DFT results

When the (10-12) surface of BaPd [P63/mmc] is calculated with DFT (PBE), the work function is 2.43 eV.
We ran DFT (PBE) on the (110) surface of nickel monoboride [Cmcm] (no spin) and found that its work function is 4.79 eV.
When the (10-10) surface of RbPt [P63/mmc] is calculated with DFT (PBE), the work function is 1.75 eV.
We ran DFT (r2SCAN) on the (100) surface of RbSrPd4 [F-43m] and found that its work function is 2.40 eV.